compound  symmetry  case  functional  calculated bandgap energy [eV]
Tl₆SeO₆  #148  cell parameters taken from Tl₆TeO₆  mBJ  2.00
CoPtNi2Al4  I4/mmm  -  DFT (PBEsol)  0.00
PVO₄  #65  biaxially strained by +2.4% in the (001) plane  rVV10  0.00
LaLuAl₂O₆  #51  Pmma ordering, 67% unlike pairs  HSE06@PBE  6.05